compound  space group  functional  remark  result
trigonal In2AlPSb2  P3m1, trigonal  r²SCAN  -  density 4.909 g/cm^3; mean distance to the closest neighbouring atom 2.598 angstrom; unit-cell parameter a 4.393 angstrom; lattice parameter c 10.75 angstrom; average distance from the P site to its 4 nearest neighbors 2.579 angstrom
tetragonal MgAs2  I4_122, tetragonal  HSE  -  CBM effective mass 0.16 m₀
tetragonal TaZnGe2  P4/nmm, tetragonal  GGA-PBEsol  -  mean atomic volume 15.7 A^3/atom
tetragonal ScBiS  P4/nmm, tetragonal  r²SCAN  -  density 6.684 g/cm^3; mean distance to the closest neighbouring atom 2.638 angstrom; unit-cell parameter a 4.148 angstrom; lattice parameter c 8.258 angstrom; average distance from the Bi site to its 4 nearest neighbors 2.933 angstrom
YScIrZn  F-43m  HSE  -  elastic stiffness c44 33.84 GPa; Poisson's ratio (Hill) 0.358; polycrystalline P-wave velocity 4.309 km s⁻¹; transverse sound velocity vt of the polycrystalline aggregate 2.027 km s⁻¹; Debye temperature (elastic) 253.4 K
trigonal ZrP2O6F2  P-3m1, trigonal  r2SCAN+D3(BJ)  without LO-TO splitting  highest optical phonon frequency at Γ 1156 cm-1
Au2MgZnAs2  P-4m2  r²SCAN  doubtful: it relaxed to a cell whose proportions differ from the given one's by over 8%  DOS within ~0.2 eV of EF 0.179 states/eV per atom
tetragonal Mo2Cu  I4/mmm, tetragonal  GGA-PBEsol  -  intrinsic resistivity at 300 K 50.4 μΩ cm